Computed values

Na2HfGeO5 [P212121] was studied in r²SCAN+rVV10, where its bulk modulus B0 equals 103 GPa.

Within r2SCAN meta-GGA, Pt3Ag [R-3m] is found to have a bulk modulus B0 of 217 GPa.